Q: What does r²SCAN give for MgYCu2 (P63/mmc)?
A: The calculated E_gap is 0.00 eV.

Q: What does TASK give for MgCd3Zn2S6 (P3m1) (in the unit cell of MgCd3Zn2Se6)?
A: The electron band mass is 0.26 m_0.

Q: What does mBJ give for Mg3BN3 (P4/mmm) (under biaxial strain of +1% in the (001) plane)?
A: The calculated E_gap is 1.20 eV.

Task: estimate the PET-MAD-S 1.6 (machine-learned potential) result for MgNb2S4 (Imm2) (at 4 GPa).
Answer: volume 17.8 Å³ per atom

Task: estimate the PBE result for Hf8TiFe11 (I4/m).
Answer: E_f -0.26 eV per atom

Task: estimate the r²SCAN result for CsRhS2 (R3m).
Answer: polycrystalline shear modulus in the Voigt-Reuss-Hill approximation 37.18 GPa, E_Hill 94.59 GPa, elastic constant C11 135.0 GPa, elastic constant C12 48.38 GPa and elastic constant C13 37.51 GPa

Q: What does MACE-MPA-0 (machine-learned potential) give for Mn4Fe2PtNi3 (P4mm)?
A: The volume is 12.2 Å³ per atom.

Q: What does r²SCAN+D3(BJ) give for Pb2Zn2S3Te (Amm2) (at 3 GPa)?
A: The calculated minimum vertical band gap is 1.175 eV.

Task: estimate the PBEsol result for Hf2AlC (P63/mmc) (in the unit cell of Ta2AlC).
Answer: elastic constant C33 390.1 GPa, elastic constant C44 151.5 GPa, ν_H 0.262, aggregate compressional wave velocity V_P 6.038 km s⁻¹, transverse acoustic velocity v_T in polycrystalline form 3.430 km s⁻¹ and Debye temperature Θ_D from the average sound velocity 469.8 K

Task: estimate the PET-MAD-S 1.6+D3(BJ) (machine-learned potential) result for Al7NP6 (I-4m2).
Answer: polycrystalline shear modulus in the Voigt-Reuss-Hill approximation 54.93 GPa, E_Hill 137.6 GPa, elastic constant C11 175.4 GPa, elastic constant C12 35.83 GPa, elastic constant C13 69.25 GPa and elastic constant C33 133.0 GPa

Task: estimate the LDA result for BiSbS3 (C2/m).
Answer: near-Fermi-level density of states (DOS, window half-width ≈ 0.2 eV) 0.219 states/eV per atom

Q: What does HSE06 give for Mo5Ni (C2/m)?
A: The near-Fermi-level density of states (DOS, window half-width ≈ 0.2 eV) is 0.560 states/eV per atom.

Q: What does HSE06 give for NbZrW2C4 (P-1) (remark: doubtful: it includes the strain energy of another functional's geometry)?
A: The E_f is -0.32 eV per atom.

Q: What does r²SCAN give for Zn2SnSe4 (I-4)?
A: The electron band mass is 0.15 m_0.

Q: What does LDA give for FePd2Ga (P4/mmm)?
A: The volume is 13.3 Å³ per atom.

Task: estimate the PET-OMat-S (machine-learned potential) result for IrGa2Al6 (P-62m).
Answer: bulk modulus B 85 GPa

Q: What does r²SCAN give for wolframite-type GaTaO4 (P2/c) (+3% biaxial strain parallel to (001), zero out-of-plane strain)?
A: The mean biaxial stress (tension positive) is 13.18 GPa.

Task: estimate the HSE06 result for Na2BaBe2F8 (R-3m) (in the unit cell of Na2SrBe2F8).
Answer: calculated minimum vertical band gap 9.419 eV

Task: estimate the MS0 result for Zr3NbAl2C2 (P3m1).
Answer: near-Fermi-level density of states (DOS, window half-width ≈ 0.4 eV) 0.347 states/eV per atom

Q: What does MGGAC give for Ca2HgO2Br2 (C2/m)?
A: The electron band mass is 0.56 m_0.

Q: What does r²SCAN give for Pd2In3 (P-3m1) (under biaxial strain of +2.4% in the (0001) plane)?
A: The strain component in the direction normal to (0001) is -1.566 %.

Q: What does PBEsol give for MnFe4Co2Pd (I4/mmm)?
A: The near-Fermi-level density of states (DOS, window half-width ≈ 0.2 eV) is 0.848 states/eV per atom, the spin polarization around the Fermi energy is -31.83 %, the largest on-site spin moment is 2.709 μ_B, the orbital magnetic moment of the most magnetic element is 0.056 μ_B, the polycrystalline shear modulus in the Voigt-Reuss-Hill approximation is 78.52 GPa and the E_Hill is 208.4 GPa.

Q: What does PBEsol give for PdAgCuS4 (Imma) (remark: doubtful: the average over energy may be far from the value at the Fermi level itself, and can even change the other way)?
A: The near-Fermi-level density of states (DOS, window half-width ≈ 0.4 eV) is 0.516 states/eV per atom.

Q: What does EAM (force field) give for W4Mo3 (I4/mmm) (+1% uniaxial strain along [110])?
A: The volume is 15.9 Å³ per atom.